{"formula": "Na2Au3Si2", "sg": "C2/m", "xc": "r²SCAN", "ε_2 at 3 eV excluding the intraband (Drude) term": 11, "ε_2 at 5 eV excluding the intraband (Drude) term": 5.4}